Compound  Symmetry  System  Functional  Remark  Result
reaction RhCp(CO)2* → Rh(CO)2* + (Cp)* on Rh(211) precovered with 7.9 O per nm²  -  in-plane cell area 1.78 nm²  harmonic transition-state theory on optB88-vdW//rev-vdW-DF2  the same calculation in rev-vdW-DF2 missed its lab check on clean surfaces' barriers; the layer rearranges into a higher form than its reference, and a lower one may exist; an adsorbate's ring lies on the surface, and has nearly left its metal; may be too fast, as any rise to the separated fragments isn't counted  lg(k_fwd/s⁻¹) at 200 °C 8.1; lg(k_fwd/s⁻¹) at 300 °C 9.0; lg(k_fwd/s⁻¹) at 400 °C 9.7
GaAs  -  Cu–Si defect pair (Cu_{Ga}–Si_{Ga}), lowest-energy structure taken separately for each charge  HSE06  -  relaxation volume (charge state -1, electron reservoir at the VBM) -8.5 Å^3; defect relaxation volume in charge state -1 at EF = E_CBM -27.2 Å^3; minimum dE_f/dε over defect orientations for biaxial tensile strain in the (001) plane, q = -1, EF at the VBM 40 meV/%; maximum dE_f/dε over defect orientations for biaxial tensile strain in the (001) plane, q = -1, EF at the VBM 46 meV/%; minimum ∂E_form/∂ε over orientations, uniaxial tension along [110] with lateral relaxation, charge state -1, Fermi level at Ev 20 meV/%; maximum strain derivative of the defect formation energy over orientations, uniaxial tension along [110], charge state -1, Fermi level at the VBM 22 meV/%
amorphous 3:2:1 indium-gallium-zinc oxide  -  In atom (bonded to 5 O; to 6 O without the defect; 2.37 Å from the defect) at an O vacancy (charge +2; the missing O was bonded to 3 In and 1 Ga; nearest metals In at 2.3 Å, In at 2.4 Å, Ga at 2.4 Å, In at 2.5 Å and Ga at 3.7 Å)  HSE06 on r²SCAN geometries  such values missed their lab check, which had only other elements; a learned potential made the glass  nuclear quadrupole interaction constant C_Q(¹¹⁵In) -378 MHz
bare (100)-oriented MgO surface  -  ordered monolayer of the amine C8H19N (R-NH2 → RNH2*, R = octyl)  BEEF-vdW on rev-vdW-DF2 geometries  not checked against measurements; a small difference, which magnifies errors  ΔE_rxn per additional molecule for a coverage change from 3.25 to 3.79 nm⁻² (exothermic if negative) -0.7 eV; ΔE_rxn per additional molecule for a coverage change from 3.79 to 4.55 nm⁻² (exothermic if negative) -0.9 eV
reaction Ir(cod)(Cp)* + O* → Ir(cyclo[CCHCHCHCH])(cod)* + OH* on Ir(211)  -  cod: 1,5-cyclooctadiene  harmonic transition-state theory on r²SCAN+rVV10//rev-vdW-DF2  the same calculation in rev-vdW-DF2 missed its lab check on barriers; an adsorbate's ring lies on the surface, and has nearly left its metal; the barrier may be far too high, as the path may not begin at the reactant's lowest pose  log10 of the forward rate coefficient in s⁻¹ per surface site at 200 °C, for unit coverages of the reactants -2.2; log10 of the forward rate coefficient in s⁻¹ per surface site at 300 °C, for unit coverages of the reactants 0.4; log10 of the forward rate coefficient in s⁻¹ per surface site at 400 °C, for unit coverages of the reactants 2.2; log10 of the reverse rate constant in s⁻¹ at 300 °C, per site at unit coverages -12.3
GaN  -  B–Be defect pair (B_{Ga}–Beᵢ), charge +2, Cs symmetry, local vibrational mode: the 6th highest of 13, mostly of atoms other than the defect's B and Be, in a phonon gap  r2SCAN  its lab check passed, but had no case like this  ¹¹B→¹⁰B isotope shift of the harmonic frequency for the defect's B atom 0.6 cm⁻¹
hydroxylated α-Al₂O₃ (0001) facet with bridge-bonded OH at a surface concentration of 15.3/nm²  -  C atom (in a molecule with no bond to the surface; bonded to 3 H and N; one of 4 alike) of intact adsorbed W(NtBu)2(NMe2)2, at a coverage of 0.73/nm²  HSE06 ΔSCF on r²SCAN+rVV10 geometries  its lab check passed, but had no case like this  C 1s binding energy (referenced to the vacuum level of the adsorbate-free surface, calibrated to one measured line) 290.00 eV
anatase TiO₂  I4₁/amd  Bi at the Ti position (Bi_{Ti}), spin magnetic moments of 0 and 1 μB in charge states +1 and 0, respectively  DD-r²SCAN  one charge is never the lowest (negative U)  (+1/0) donor level above the valence band 3.09 eV; (+1/0) donor level below the conduction band 0.88 eV